Simulation summary

a single Sb adatom on bare InP(110) was studied in HSE06+D3(BJ)//r2SCAN+rVV10 (remark: not checked against measurements), where its ΔE_ads from the free atom (negative = exothermic) equals -2.140 eV.
gaseous ScCl3(PMe3) (name: trichloro(trimethylphosphine)scandium) was studied in binary-encounter-Bethe (BEB) theory on G0W0 levels//ωB97X-D3(BJ) (remark: not checked against measurements), where its 12 eV total electron ionisation (EI) cross-section equals 0.677 Å², its 15 eV total electron ionisation (EI) cross-section equals 4.25 Å², its 20 eV total electron ionisation (EI) cross-section equals 10.7 Å², its 30 eV total electron ionisation (EI) cross-section equals 19.5 Å², its 50 eV total electron ionisation (EI) cross-section equals 26.0 Å² and its 70 eV total electron ionisation (EI) cross-section equals 27.0 Å².